Simulation summary

tetragonal NiCuAl₂ (P4/mmm) was studied in MACE-MPA-0 (machine-learned potential), where its elastic constant C44 equals 92.74 GPa, its Poisson's ratio (Hill average) equals 0.345, its longitudinal speed of sound in a polycrystal equals 6.061 km/s, its transverse speed of sound in a polycrystal equals 2.946 km/s and its elastic Debye temperature equals 424.8 K.